prereaction complex for gas-phase formation of Re(CH3O)Cl4 and HCl from ReCl5 and CH3OH by protonolysis, triplet
functional: ωB97M-V//ωB97X-D3(BJ) (ωB97X-V for some structures)
remark: not checked against measurements; strong spin-orbit coupling is left out
enthalpy at 298 K relative to the separated reactants: -73.9 kJ/mol

Ti36Si24O40 in the amorphous state, melt-quenched, atoms at rest
functional: r2SCAN + Kubo-Greenwood on PBEsol geometries
remark: this method missed its lab check on glasses; the true value may be far higher, owing to localization; glasses richer in Si come out far too low; its elements have begun to separate, so it may depend on the cell's size; a learned potential made the glass
residual resistivity: 386 μΩ cm

(101) surface of α-cristobalite SiO2 with a single-silanol density of 4.9 nm⁻², etch step (*NH)SiF(CH3)2 + HF(g) + H2O(g) → *NH2 + H2O(g) + SiF2(CH3)2(g) (HF breaking the last Si-N back bond, with H2O as the proton's relay), 1.63 nm² cell
functional: HSE06-D3(BJ)//r2SCAN+rVV10 with a ωB97M-V cluster correction
remark: r2SCAN+rVV10 missed its lab check on barriers; a higher saddle may lie on the way
activation barrier (from the adsorbed state): 0.77 eV
transition-state energy (relative to the separated reactants): -0.47 eV
reverse barrier (from the adsorbed products): 0.96 eV
overall barrier (largest rise from any state to a later one, desorption included): 0.95 eV

reaction CH3OH* → CH3* + OH* on Ru(0001) precovered with 1.9 (MeCp) per nm², 1.59 nm² cell
functional: optB88-vdW//rev-vdW-DF2
remark: not checked against measurements
reaction energy (each species adsorbed separately): -0.87 eV